amorphous SiO2 with 4.1 OH per nm², band of the rock of CH3 bonded to C (mixed with the rock of CH3 bonded to N; C-C stretch of CH3 bonded to C; the highest in wavenumber of 3 such; 3 modes per cell) at the reacting site before the step O-H* + O-Hf(NEtMe)3* → (O)2Hf(NEtMe)2* + HNEtMe (earlier: Hf(NEtMe)4 binds at O-H and loses NEtMe as HNEtMe), 1.5 nm² cell
functional: rev-vdW-DF2
remark: such values missed their lab check in r2SCAN+rVV10; one small patch, and a learned potential made the glass
ω_harm (intensity-weighted mean): 1048 1/cm